Compound, Case, Theory, Remark, "E(+2/0) − E_V, with E_V of amorphous Si₃N₄ [eV]", "E(+1/0) − E_V, with E_V of amorphous Si₃N₄ [eV]"
interstitial C near the interface of SiO2 on Si3N4, "1.3 Å into the amorphous SiO2 from interface 2, bonded to 1 N + 1 O + 1 Si at charge +2, bonded to 1 O + 2 Si at charge -2", DFT (r2SCAN), one site in one model; one charge is only metastable; the defect moves or rebonds away from this site; its depth differs with its charge; the same calculation in HSE06 missed its lab check, -0.67, -1.22